{"compound": "junction between GaAs0.6875Sb0.3125 and GaAs0.9375Sb0.0625, (001) orientation, at the in-plane lattice constant of In0.25Ga0.75As", "method": "HSE06+SOC", "ΔE_c (GaAs0.9375Sb0.0625 relative to GaAs0.6875Sb0.3125) [eV]": -0.141, "ΔE_v (GaAs0.6875Sb0.3125 relative to GaAs0.9375Sb0.0625) [eV]": 0.222, "calculated band gap E_g of GaAs0.6875Sb0.3125 [eV]": 0.841, "calculated band gap E_g of GaAs0.9375Sb0.0625 [eV]": 0.922}
{"compound": "In0.125Al0.5Ga0.375As0.9375P0.0625/GaAs on GaAs(001)", "method": "HSE06+SOC", "ΔE_c (GaAs relative to In0.125Al0.5Ga0.375As0.9375P0.0625) [eV]": -0.305, "ΔE_v (In0.125Al0.5Ga0.375As0.9375P0.0625 relative to GaAs) [eV]": -0.275, "calculated band gap E_g of In0.125Al0.5Ga0.375As0.9375P0.0625 [eV]": 1.885, "calculated band gap E_g of GaAs [eV]": 1.304}
{"compound": "junction between β-Al1.5In0.5O3 and β-Al0.5Ga1.5O3, (010) orientation, at the in-plane lattice constant of β-Al1.5In0.5O3", "method": "a dielectric-dependent hybrid+SOC", "ΔE_c (β-Al0.5Ga1.5O3 relative to β-Al1.5In0.5O3) [eV]": -0.325, "calculated band gap E_g of β-Al1.5In0.5O3 [eV]": 6.116, "calculated band gap E_g of β-Al0.5Ga1.5O3 [eV]": 5.468}
{"compound": "AlAs0.25P0.75/In0.4375Ga0.5625P on GaAs(001)", "method": "HSE06+SOC", "ΔE_c (In0.4375Ga0.5625P relative to AlAs0.25P0.75) [eV]": 0.404, "ΔE_v (AlAs0.25P0.75 relative to In0.4375Ga0.5625P) [eV]": -0.319, "calculated band gap E_g of AlAs0.25P0.75 [eV]": 1.870, "calculated band gap E_g of In0.4375Ga0.5625P [eV]": 1.955}
{"compound": "junction between InAs0.875Sb0.125 and GaSb, (110) orientation, at the in-plane lattice constant of GaSb", "method": "HSE06+SOC", "ΔE_c (GaSb relative to InAs0.875Sb0.125) [eV]": 0.885, "ΔE_v (InAs0.875Sb0.125 relative to GaSb) [eV]": -0.438, "calculated band gap E_g of InAs0.875Sb0.125 [eV]": 0.147, "calculated band gap E_g of GaSb [eV]": 0.593}
{"compound": "junction between β-Al1.5In0.5O3 and β-In0.25Ga1.75O3, (010) orientation, at the in-plane lattice constant of β-Al0.25In0.25Ga1.5O3", "method": "a dielectric-dependent hybrid+SOC", "ΔE_c (β-In0.25Ga1.75O3 relative to β-Al1.5In0.5O3) [eV]": -1.050, "calculated band gap E_g of β-Al1.5In0.5O3 [eV]": 6.008, "calculated band gap E_g of β-In0.25Ga1.75O3 [eV]": 4.789}
{"compound": "junction between AlAs0.875P0.125 and GaAs, (110) orientation, at the in-plane lattice constant of GaAs", "method": "HSE06+SOC", "ΔE_c (GaAs relative to AlAs0.875P0.125) [eV]": -0.051, "ΔE_v (AlAs0.875P0.125 relative to GaAs) [eV]": -0.631, "calculated band gap E_g of AlAs0.875P0.125 [eV]": 1.987, "calculated band gap E_g of GaAs [eV]": 1.304}
{"compound": "junction between La0.5Bi0.5ScO3 and BiInO3, (001) orientation, at the in-plane lattice constant of La0.5Bi0.5ScO3", "method": "a dielectric-dependent hybrid+SOC", "remark": "this method failed a lab check: barrier for electrons", "ΔE_c (BiInO3 relative to La0.5Bi0.5ScO3) [eV]": -0.219}
{"compound": "junction between In0.125Al0.125Ga0.75As and In0.4375Al0.5625As0.0625P0.9375, (001) orientation, at the in-plane lattice constant of GaAs", "method": "HSE06+SOC", "ΔE_c (In0.4375Al0.5625As0.0625P0.9375 relative to In0.125Al0.125Ga0.75As) [eV]": 0.150, "ΔE_v (In0.125Al0.125Ga0.75As relative to In0.4375Al0.5625As0.0625P0.9375) [eV]": 0.718, "calculated band gap E_g of In0.125Al0.125Ga0.75As [eV]": 1.280, "calculated band gap E_g of In0.4375Al0.5625As0.0625P0.9375 [eV]": 2.147}
{"compound": "junction between Zn0.25Cd0.75Se and GaP0.25Sb0.75, (110) orientation, at the in-plane lattice constant of InP", "method": "HSE06+SOC", "remark": "this method failed a lab check: barrier for electrons", "ΔE_c (GaP0.25Sb0.75 relative to Zn0.25Cd0.75Se) [eV]": 0.679}
{"compound": "junction between PbTiO3 and K0.5Ag0.5TaO3, (001) orientation, at the in-plane lattice constant of PbTiO3", "method": "a dielectric-dependent hybrid+SOC", "remark": "this method failed a lab check: barrier for electrons", "ΔE_c (K0.5Ag0.5TaO3 relative to PbTiO3) [eV]": 0.223}
{"compound": "junction between Zn0.1875Cd0.8125Se and Zn0.0625Cd0.9375Se, (001) orientation, at the in-plane lattice constant of ZnTe", "method": "HSE06+SOC", "ΔE_c (Zn0.0625Cd0.9375Se relative to Zn0.1875Cd0.8125Se) [eV]": -0.051, "ΔE_v (Zn0.1875Cd0.8125Se relative to Zn0.0625Cd0.9375Se) [eV]": 0.013, "calculated band gap E_g of Zn0.1875Cd0.8125Se [eV]": 1.456, "calculated band gap E_g of Zn0.0625Cd0.9375Se [eV]": 1.418}